Simulation summary

At the DFT-PBEsol level, L12 NbCo3 (Pm-3m) shows a density of states within about 0.4 eV of the Fermi level of 1.070 states/eV per atom.
According to mBEEF, RuCo5Al6 (Cmmm) has a density of states within about 0.4 eV of the Fermi level of 0.251 states/eV per atom.
At the DFT-PBEsol level, Ag4In5 (C2/m) shows a density of states within about 0.4 eV of the Fermi level of 0.322 states/eV per atom.
According to r²SCAN+D3(BJ), a neutral vacant selenium site (VSe) (site 2 of 2) in Sc6PtP2Se3 (P-1) (calculated in a cell of 36 atoms) has a density of states within about 0.4 eV of the Fermi level of 0.523 states/eV per atom.
At the MVS level, a neutral vacant zirconium site (VZr) in ZrCo2Zn (Fm-3m) (calculated in a cell of 32 atoms) shows a density of states within about 0.4 eV of the Fermi level of 0.818 states/eV per atom.
At the MS-PBEl level, As substituting for Ta (14-fold site) in Ta2Se (P4/nmm) (1 in 16) shows a density of states within about 0.4 eV of the Fermi level of 0.568 states/eV per atom.
According to hybrid DFT (HSE06), WPt6Ni (P4/mmm) has a density of states within about 0.4 eV of the Fermi level of 0.455 states/eV per atom, a spin polarisation near the Fermi level of -13.68 % and a largest spin moment on one atom of 1.032 μB.
According to HSE12s+SOC, a chlorine atom occupying a nitrogen lattice site (ClN) (site 1 of 2) in Ti4AuN3 (P63/mmc) (16.7% Cl substitution) has a density of states within about 0.4 eV of the Fermi level of 0.415 states/eV per atom.
At the HSEsol level, a cadmium atom occupying a zinc lattice site (CdZn) in Cu3Zn (I4/mmm) (substituted fraction x = 1/9) shows a density of states within about 0.4 eV of the Fermi level of 0.221 states/eV per atom.
At the vdW-DF2 level, a nitrogen atom occupying a carbon lattice site (NC) (next to 4 Sn) in GeSiCSn (Pmm2) (substituted fraction x = 1/8) shows a density of states within about 0.4 eV of the Fermi level of 0.194 states/eV per atom.
At the SCAN+rVV10 level, a neutral vacant arsenic site (VAs) (site 2 of 3) in La2RuPt3As4 (P-4m2) (calculated in a cell of 30 atoms) shows a density of states within about 0.4 eV of the Fermi level of 0.555 states/eV per atom.
According to DFT-PBEsol, a neutral As vacancy in YNi4As2 (P42/mnm) (28-atom cell) has a density of states within about 0.4 eV of the Fermi level of 0.811 states/eV per atom.
According to vdW-DF2, a tantalum atom occupying a molybdenum lattice site (TaMo) (site 1 of 2) in Nb4WMo3 (P4/mmm) (substituted fraction x = 1/12) has a density of states within about 0.4 eV of the Fermi level of 0.756 states/eV per atom.
According to r²SCAN+SOC, an aluminum atom occupying a silicon lattice site (AlSi) (site 1 of 3) in PtNi2Si3 (R3m) (substituted fraction x = 1/12) has a density of states within about 0.4 eV of the Fermi level of 0.383 states/eV per atom.
According to DFT-PBEsol, a neutral Zr-on-Mg antisite in Mg2Zr3Pd3 (P63/mcm) (32-atom cell) has a density of states within about 0.4 eV of the Fermi level of 0.877 states/eV per atom.
At the DFT-PBEsol level, YRuPbSi (P21/m) shows a density of states within about 0.4 eV of the Fermi level of 0.375 states/eV per atom.
At the TASK level, cubic Yb4As3 shows a density of states within about 0.4 eV of the Fermi level of 0.578 states/eV per atom.
At the hybrid DFT (HSE06) level, Zr2Mo2SiGe (P21/m) shows a density of states within about 0.4 eV of the Fermi level of 0.349 states/eV per atom.
At the r²SCAN+SOC level, a neutral vacant gallium site (VGa) (next to 4 Ga, 2 Hf and 6 Ti) in HfTi5Ga6 (Immm) (calculated in a cell of 36 atoms) shows a density of states within about 0.4 eV of the Fermi level of 0.676 states/eV per atom.
According to DFT-PBEsol, Fe2Rh3Au3Al4 (I4/mmm) has a density of states within about 0.4 eV of the Fermi level of 0.523 states/eV per atom, a spin polarisation near the Fermi level of -43.19 % and a largest spin moment on one atom of 2.897 μB.
At the optB88-vdW level, V4GaC3 (P63/mmc) shows a density of states within about 0.4 eV of the Fermi level of 0.439 states/eV per atom.
According to DFT (r2SCAN), In substituting for Zn (site 3 of 3) in Ca2Zn4Ga3Si (P-4m2) (1 in 12) has a density of states within about 0.4 eV of the Fermi level of 0.286 states/eV per atom.
At the hybrid DFT (HSE06) level, zeta′-Au5Sn shows a density of states within about 0.4 eV of the Fermi level of 0.222 states/eV per atom.
At the r²SCAN+rVV10 level, a neutral La-on-Ga antisite in La5Ga2Sn (I4/mcm) (32-atom cell) shows a density of states within about 0.4 eV of the Fermi level of 0.941 states/eV per atom.